Calculated properties

[HSE06+SOC] Zr2N2S [P-3m1], holes: Seebeck coefficient α for a doping density of 1e+18/cm³ at 300 K = 393 μV K⁻¹, Seebeck coefficient α for a doping density of 1e+19/cm³ at 300 K = 204 μV K⁻¹, Seebeck coefficient α for a doping density of 1e+20/cm³ at 300 K = 69 μV K⁻¹
[HSE06+SOC] Ag5PTe2S4 [Amm2], holes: Seebeck coefficient α for a doping density of 1e+18/cm³ at 300 K = 33 μV K⁻¹, Seebeck coefficient α for a doping density of 1e+19/cm³ at 300 K = 279 μV K⁻¹, Seebeck coefficient α for a doping density of 1e+20/cm³ at 300 K = 140 μV K⁻¹, Seebeck coefficient α for a doping density of 1e+21/cm³ at 300 K = 19 μV K⁻¹
[HSE06+SOC] Sr2RhTaO6 [I4/m], hole carriers: Seebeck coefficient α for a doping density of 1e+18/cm³ at 300 K = 716 μV K⁻¹, Seebeck coefficient α for a doping density of 1e+19/cm³ at 300 K = 518 μV K⁻¹, Seebeck coefficient α for a doping density of 1e+20/cm³ at 300 K = 324 μV K⁻¹, Seebeck coefficient α for a doping density of 1e+21/cm³ at 300 K = 146 μV K⁻¹
[HSE06+SOC] LaYCu2O2Te2 [P4mm], holes: Seebeck coefficient α for a doping density of 1e+18/cm³ at 300 K = 416 μV K⁻¹, Seebeck coefficient α for a doping density of 1e+19/cm³ at 300 K = 228 μV K⁻¹, Seebeck coefficient α for a doping density of 1e+20/cm³ at 300 K = 99 μV K⁻¹, Seebeck coefficient α for a doping density of 1e+21/cm³ at 300 K = 42 μV K⁻¹
[r2SCAN+SOC] BaNb2O3(PO4)2 [R-3m], holes: Seebeck coefficient α for a doping density of 1e+18/cm³ at 300 K = 746 μV K⁻¹, Seebeck coefficient α for a doping density of 1e+19/cm³ at 300 K = 548 μV K⁻¹, Seebeck coefficient α for a doping density of 1e+20/cm³ at 300 K = 350 μV K⁻¹, Seebeck coefficient α for a doping density of 1e+21/cm³ at 300 K = 153 μV K⁻¹
[r2SCAN+SOC] BaCaMgBi2 [Cmc21], electrons (remark: The undoped crystal's own electrons and holes change the coefficient by 10 μV/K or more up to 10¹⁸ per cm³ at 300 K, up to 10¹⁹ at 600 K and up to 10²⁰ at 900 K, and the second set's often at heavier doping and lower temperature too. Those values hang on the gap, and on giving electrons and holes the same relaxation time. r2SCAN usually makes a gap too narrow. HSE06 gives these bands a gap of 0.11 eV): Seebeck coefficient α for a doping density of 1e+18/cm³ at 300 K = -89 μV K⁻¹, Seebeck coefficient α for a doping density of 1e+19/cm³ at 300 K = -184 μV K⁻¹, Seebeck coefficient α for a doping density of 1e+20/cm³ at 300 K = -59 μV K⁻¹
[r2SCAN+SOC] gray As, hole carriers (remark: The undoped crystal's own electrons and holes change the coefficient by 10 μV/K or more up to 10²⁰ per cm³ at 300 K, up to 10²¹ at 600 K and up to 10²¹ at 900 K, and the second set's often at heavier doping and lower temperature too. Those values hang on the overlap, and on giving electrons and holes the same relaxation time. r2SCAN can close a real gap. HSE06 gives these bands no gap): Seebeck coefficient α for a doping density of 1e+18/cm³ at 300 K = 12 μV K⁻¹, Seebeck coefficient α for a doping density of 1e+19/cm³ at 300 K = 12 μV K⁻¹, Seebeck coefficient α for a doping density of 1e+20/cm³ at 300 K = 12 μV K⁻¹, Seebeck coefficient α for a doping density of 1e+21/cm³ at 300 K = 10 μV K⁻¹
[HSE06+SOC] SrPo [Fm-3m], hole carriers: Seebeck coefficient α for a doping density of 1e+18/cm³ at 300 K = 410 μV K⁻¹, Seebeck coefficient α for a doping density of 1e+19/cm³ at 300 K = 219 μV K⁻¹, Seebeck coefficient α for a doping density of 1e+20/cm³ at 300 K = 72 μV K⁻¹
[HSE06+SOC] HfTiS6 [Pm], holes: Seebeck coefficient α for a doping density of 1e+18/cm³ at 300 K = 539 μV K⁻¹, Seebeck coefficient α for a doping density of 1e+19/cm³ at 300 K = 342 μV K⁻¹, Seebeck coefficient α for a doping density of 1e+20/cm³ at 300 K = 158 μV K⁻¹, Seebeck coefficient α for a doping density of 1e+21/cm³ at 300 K = 62 μV K⁻¹
[HSE06+SOC] monoclinic SiAs [C2/m], hole carriers: Seebeck coefficient α for a doping density of 1e+18/cm³ at 300 K = 548 μV K⁻¹, Seebeck coefficient α for a doping density of 1e+19/cm³ at 300 K = 349 μV K⁻¹, Seebeck coefficient α for a doping density of 1e+20/cm³ at 300 K = 148 μV K⁻¹, Seebeck coefficient α for a doping density of 1e+21/cm³ at 300 K = 15 μV K⁻¹
[HSE06+SOC] AgScHfS4 [Imma], free carriers (electrons): Seebeck coefficient α for a doping density of 1e+18/cm³ at 300 K = -388 μV K⁻¹, Seebeck coefficient α for a doping density of 1e+19/cm³ at 300 K = -203 μV K⁻¹, Seebeck coefficient α for a doping density of 1e+20/cm³ at 300 K = -87 μV K⁻¹, Seebeck coefficient α for a doping density of 1e+21/cm³ at 300 K = -44 μV K⁻¹
[HSE06 hybrid DFT] Cs3TbF6 [Fm-3m], hole carriers: Seebeck coefficient α for a doping density of 1e+18/cm³ at 300 K = 826 μV K⁻¹, Seebeck coefficient α for a doping density of 1e+19/cm³ at 300 K = 628 μV K⁻¹, Seebeck coefficient α for a doping density of 1e+20/cm³ at 300 K = 429 μV K⁻¹, Seebeck coefficient α for a doping density of 1e+21/cm³ at 300 K = 228 μV K⁻¹
[HSE06+SOC] zinc blende InN, free carriers (electrons): Seebeck coefficient α for a doping density of 1e+18/cm³ at 300 K = -138 μV K⁻¹, Seebeck coefficient α for a doping density of 1e+19/cm³ at 300 K = -45 μV K⁻¹
[r2SCAN+SOC] Ag4TeO5 [I4/m], free carriers (electrons) (remark: The undoped crystal's own electrons and holes change the coefficient by 10 μV/K or more up to 10¹⁹ per cm³ at 300 K, up to 10¹⁹ at 600 K and up to 10²⁰ at 900 K, and the second set's often at heavier doping and lower temperature too. Those values hang on the gap, and on giving electrons and holes the same relaxation time. r2SCAN usually makes a gap too narrow. HSE06 gives these bands a gap of 0.86 eV): Seebeck coefficient α for a doping density of 1e+18/cm³ at 300 K = -187 μV K⁻¹, Seebeck coefficient α for a doping density of 1e+19/cm³ at 300 K = -185 μV K⁻¹, Seebeck coefficient α for a doping density of 1e+20/cm³ at 300 K = -68 μV K⁻¹
[r2SCAN+SOC] Sr(OH)Cl·4H2O [P-1], hole carriers (remark: The holes are so heavy that they may hop rather than move in bands, which the calculation assumes): Seebeck coefficient α for a doping density of 1e+18/cm³ at 300 K = 774 μV K⁻¹, Seebeck coefficient α for a doping density of 1e+19/cm³ at 300 K = 575 μV K⁻¹, Seebeck coefficient α for a doping density of 1e+20/cm³ at 300 K = 376 μV K⁻¹, Seebeck coefficient α for a doping density of 1e+21/cm³ at 300 K = 172 μV K⁻¹
[r2SCAN+SOC] Al2SiSe [I-42d], hole carriers: Seebeck coefficient α for a doping density of 1e+18/cm³ at 300 K = 616 μV K⁻¹, Seebeck coefficient α for a doping density of 1e+19/cm³ at 300 K = 419 μV K⁻¹, Seebeck coefficient α for a doping density of 1e+20/cm³ at 300 K = 230 μV K⁻¹, Seebeck coefficient α for a doping density of 1e+21/cm³ at 300 K = 84 μV K⁻¹